B1 titanium(IV) carbide, substitutional B on the C site by RPBE (remark: not checked against measurements) → defect relaxation volume 2.4 Å^3, biaxial strain coefficient of the formation energy, (001) plane, tensile strain positive -55 meV/%, strain derivative of the defect formation energy under uniaxial tension along [100] -22 meV/%
wurtzite GaN (P63mc), interstitial Ni, in the lowest form on its migration path by PBEsol (remark: a rival form or path lies close; not checked against measurements) → relaxation volume for q = +2, EF at the VBM 10.5 Å^3, relaxation volume (charge state +2, electron reservoir at the CBM) 21.7 Å^3
Rh (metallic rhodium), substitutional Cd by PBEsol (remark: this method missed its lab check) → defect relaxation volume 4.5 Å^3, biaxial strain coefficient of the formation energy, (111) plane, tensile strain positive -123 meV/%, strain derivative of the defect formation energy under uniaxial tension along [100] -32 meV/%
Ru (elemental ruthenium) (Fm-3m), Ga substituting for Ru at an intrinsic stacking fault (ISF) on (111) by r2SCAN (VASP) → relaxation volume at a bulk-like site far from the fault plane 1.3 Å^3
HfZrO4 (hafnium zirconate) (Pc), Mn in an interstitial position, an ordered alloy, in the lowest form on its migration path by HSE06 (remark: a rival form or path lies close; not checked against measurements) → defect relaxation volume for q = 0 9.9 Å^3
MoSi2 (moly disilicide) (I4/mmm), substitutional Zr on the Si site by r2SCAN → Ω_rel (supercell size: 225 sites) 12.5 Å^3, d_min(defect–Mo) 2.68 Å, off-centre displacement of the Zr defect atom from its site 0.06 Å, Bader charge on the Zr point-defect atom 1.42 e
AlN (aluminium nitride), substitutional Os on the Al site, in its lowest form at each charge by r2SCAN (remark: not checked against measurements) → relaxation volume for q = +1, EF at the VBM 4.0 Å^3, relaxation volume (charge state +1, electron reservoir at the CBM) 10.8 Å^3, slope of defect formation energy vs. (001) biaxial tensile strain, charge state +1, Fermi level at VBM -51 meV/%, strain coefficient of the formation energy for uniaxial stress along [100], tension positive, charge state q = +1, EF = VBM -18 meV/%
InP (indium monophosphide), substitutional Si on the In site, in its lowest form at each charge by HSE06 → relaxation volume for q = +1, EF at the VBM -15.8 Å^3, relaxation volume (charge state +1, electron reservoir at the CBM) -1.6 Å^3, slope of defect formation energy vs. (001) biaxial tensile strain, charge state +1, Fermi level at VBM 63 meV/%, strain coefficient of the formation energy for uniaxial stress along [110], tension positive, charge state q = +1, EF = VBM 31 meV/%
InGaZnO4 (indium gallium zinc oxide) (P2/m), Hf–O defect pair (Hf_In–O_i), with its cations ordered, in its lowest form at each charge by DD-r2SCAN (remark: not checked against measurements) → relaxation volume for q = -1, EF at the VBM 3.2 Å^3, relaxation volume (charge state -1, electron reservoir at the CBM) -0.5 Å^3, slope of defect formation energy vs. (001) biaxial tensile strain, charge state -1, Fermi level at VBM -180 meV/%, strain coefficient of the formation energy for uniaxial stress along [100], tension positive, charge state q = -1, EF = VBM -13 meV/%
bixbyite indium sesquioxide (Ia-3), Mg–vacancy defect pair (Mg_In–V_In), in the lowest form on its migration path by HSE06 (remark: the pair may not be bound; a rival form or path lies close; not checked against measurements) → relaxation volume for q = -4, EF at the VBM 8.8 Å^3, relaxation volume (charge state -4, electron reservoir at the CBM) -14.9 Å^3
cubic boron monoarsenide (F-43m), vacancy–H defect pair (V_B–H_i), in its lowest form at each charge by HSEsol (remark: not checked against measurements) → relaxation volume for q = -1, EF at the VBM 0.6 Å^3, relaxation volume (charge state -1, electron reservoir at the CBM) 1.6 Å^3, minimum dE_f/dε over defect orientations for biaxial tensile strain in the (001) plane, q = -1, EF at the VBM -41 meV/%, biaxial strain coefficient of the defect formation energy ((001) plane, tensile positive), highest value over all orientations, charge state -1, Fermi energy at the valence-band edge 56 meV/%, minimum ∂E_form/∂ε over orientations, uniaxial tension along [110] with lateral relaxation, charge state -1, Fermi level at Ev -20 meV/%, formation energy change per unit tensile strain under [110] uniaxial stress, highest value over orientations, q = -1, EF at the valence band maximum 57 meV/%
NiSi2 (nickel disilicide) (Fm-3m), Ge in an interstitial position by r2SCAN (remark: the real crystal may never be dilute in its defects) → Ω_rel (supercell size: 192 sites) 24.2 Å^3, d_min(defect–Si) 2.32 Å, Bader charge on the Ge point-defect atom -0.06 e
4H-carborundum (P63mc), F–F defect pair (F_i–F_i), in its lowest form at each charge by DD-r2SCAN (remark: the pair may not be bound; not checked against measurements) → relaxation volume for q = -2, EF at the VBM 17.9 Å^3, relaxation volume (charge state -2, electron reservoir at the CBM) 16.9 Å^3, slope of defect formation energy vs. (001) biaxial tensile strain, charge state -2, Fermi level at VBM -386 meV/%, strain coefficient of the formation energy for uniaxial stress along [100], tension positive, charge state q = -2, EF = VBM -154 meV/%
theta-copper dialuminide, substitutional Re on the Al site by PBEsol (remark: not checked against measurements) → defect relaxation volume -5.5 Å^3, biaxial strain coefficient of the formation energy, (001) plane, tensile strain positive -12 meV/%, strain derivative of the defect formation energy under uniaxial tension along [100] -4 meV/%
monoclinic zirconium oxide, substitutional Se on the O site, in its lowest form at each charge by DD-r2SCAN (remark: not checked against measurements) → relaxation volume for q = +2, EF at the VBM 12.8 Å^3, relaxation volume (charge state +2, electron reservoir at the CBM) 13.4 Å^3, slope of defect formation energy vs. (001) biaxial tensile strain, charge state +2, Fermi level at VBM -171 meV/%, strain coefficient of the formation energy for uniaxial stress along [100], tension positive, charge state q = +2, EF = VBM -88 meV/%
cubic scandium(III) oxide (Ia-3), vacancy–H defect pair (V_O–H_i), in its lowest form at each charge by DD-r2SCAN (remark: not checked against measurements) → relaxation volume for q = -1, EF at the VBM 2.8 Å^3, relaxation volume (charge state -1, electron reservoir at the CBM) 1.5 Å^3, minimum dE_f/dε over defect orientations for biaxial tensile strain in the (001) plane, q = -1, EF at the VBM -63 meV/%, biaxial strain coefficient of the defect formation energy ((001) plane, tensile positive), highest value over all orientations, charge state -1, Fermi energy at the valence-band edge -12 meV/%, minimum ∂E_form/∂ε over orientations, uniaxial tension along [110] with lateral relaxation, charge state -1, Fermi level at Ev -38 meV/%, formation energy change per unit tensile strain under [110] uniaxial stress, highest value over orientations, q = -1, EF at the valence band maximum -2 meV/%